First-principles data

We ran r²SCAN, for the best-conducting or the mean polarisation on Li2ZnIn2 intermetallic (P4/m, tetragonal) and found that its lowest plasmon resonance energy (max-conductivity or avg. polarization) is 11.70 eV.
We ran r²SCAN, for the best-conducting or the mean polarisation on potassium copper sulfide (KCu2S2) (I4/mmm, tetragonal) and found that its lowest plasmon resonance energy (max-conductivity or avg. polarization) is 1.38 eV.
When mercury tantalum sulfide (HgTaS2) (Pbcm, orthorhombic) (wavelength: 835, thickness: 10) is calculated with r²SCAN, for the best-conducting or the mean polarisation, the lowest plasmon resonance energy (max-conductivity or avg. polarization) is 2.07 eV.
When NiPS (P213, cubic) is calculated with r²SCAN, for the best-conducting or the mean polarisation, the lowest plasmon resonance energy (max-conductivity or avg. polarization) is 22.16 eV.
When hexagonal AgNiO2 (P63/mmc, hexagonal) is calculated with r²SCAN, for the best-conducting or the mean polarisation, the lowest plasmon resonance energy (max-conductivity or avg. polarization) is 7.95 eV.
When Mg6PdGa2 (P-62m) (wavelength: 300, thickness: 10) is calculated with PBEsol, for the best-conducting or the mean polarisation, the lowest plasmon resonance energy (max-conductivity or avg. polarization) is 12.05 eV.
We ran r²SCAN, for the best-conducting or the mean polarisation on hafnium tantalum oxide (HfTa15O35) (Pm, monoclinic) (remark: above a zero of ε1 at 0.46 eV that is too damped to count) and found that its lowest plasmon resonance energy (max-conductivity or avg. polarization) is 7.45 eV.
We ran r²SCAN, for the best-conducting or the mean polarisation on Pd5SbAs (P4/mmm, tetragonal) and found that its lowest plasmon resonance energy (max-conductivity or avg. polarization) is 19.27 eV.
When CuS (F-43m) (wavelength: 1240, thickness: 200) is calculated with r²SCAN, for the best-conducting or the mean polarisation, the lowest plasmon resonance energy (max-conductivity or avg. polarization) is 2.50 eV.
When thallium nickel sulfide (TlNi2S2) (I4/mmm, tetragonal) is calculated with r²SCAN, for the best-conducting or the mean polarisation, the lowest plasmon resonance energy (max-conductivity or avg. polarization) is 1.30 eV.
We ran r²SCAN, for the best-conducting or the mean polarisation on Li6Rh7Al16 intermetallic (Fm-3m, cubic) (remark: above a zero of ε1 at 2.40 eV that is too damped to count) and found that its lowest plasmon resonance energy (max-conductivity or avg. polarization) is 17.11 eV.
We ran PBEsol, for the best-conducting or the mean polarisation on lithium antimonide (Li2Sb) (Pmmn, orthorhombic) (wavelength: 555, thickness: 10) (remark: above a zero of ε1 at 2.67 eV that is too damped to count) and found that its lowest plasmon resonance energy (max-conductivity or avg. polarization) is 12.94 eV.
We ran r²SCAN, for the best-conducting or the mean polarisation on HfTe3 (C2/m) and found that its lowest plasmon resonance energy (max-conductivity or avg. polarization) is 17.88 eV.
When BaTlSn4 (P6/mmm) is calculated with r²SCAN+rVV10, for the best-conducting or the mean polarisation, the lowest plasmon resonance energy (max-conductivity or avg. polarization) is 11.70 eV.
We ran r²SCAN, for the best-conducting or the mean polarisation on Li4Pt3Bi3 intermetallic (Imm2, orthorhombic) (wavelength: 633, thickness: 10) (remark: above a zero of ε1 at 2.58 eV that is too damped to count) and found that its lowest plasmon resonance energy (max-conductivity or avg. polarization) is 13.90 eV.
We ran r²SCAN, for the best-conducting or the mean polarisation on LiYSe (R-3m) and found that its lowest plasmon resonance energy (max-conductivity or avg. polarization) is 0.53 eV.
When Li3Sn intermetallic (Fm-3m, cubic) is calculated with r²SCAN, for the best-conducting or the mean polarisation, the lowest plasmon resonance energy (max-conductivity or avg. polarization) is 2.13 eV.
When hafnium zirconium tin carbide (Hf3ZrSn2C2) (P3m1, trigonal) is calculated with r²SCAN, for the best-conducting or the mean polarisation, the lowest plasmon resonance energy (max-conductivity or avg. polarization) is 17.99 eV.
When LiAuIn4 (I422) is calculated with r²SCAN, for the best-conducting or the mean polarisation, the lowest plasmon resonance energy (max-conductivity or avg. polarization) is 11.12 eV.
We ran r²SCAN, for the best-conducting or the mean polarisation on calcium aluminum silicide (Ca3Al2Si4) (P-62m, hexagonal) (remark: above a zero of ε1 at 1.86 eV that is too damped to count) and found that its lowest plasmon resonance energy (max-conductivity or avg. polarization) is 14.20 eV.
When BaInGa intermetallic (C2/m, monoclinic) is calculated with r²SCAN, for the best-conducting or the mean polarisation, the lowest plasmon resonance energy (max-conductivity or avg. polarization) is 10.82 eV.
We ran r²SCAN+rVV10, for the best-conducting or the mean polarisation on Ca3MgPt2 intermetallic (P21/m, monoclinic) (remark: above a zero of ε1 at 2.94 eV that is too damped to count) and found that its lowest plasmon resonance energy (max-conductivity or avg. polarization) is 9.77 eV.
When PdCu4Ga2 intermetallic (R-3m, rhombohedral) (wavelength: 800, thickness: 10) is calculated with PBEsol, for the best-conducting or the mean polarisation (remark: above a zero of ε1 at 3.01 eV that is too damped to count), the lowest plasmon resonance energy (max-conductivity or avg. polarization) is 14.22 eV.
When In2NbS2 (R3m) (wavelength: 633, thickness: 10) is calculated with r²SCAN, for the best-conducting or the mean polarisation, the lowest plasmon resonance energy (max-conductivity or avg. polarization) is 4.15 eV.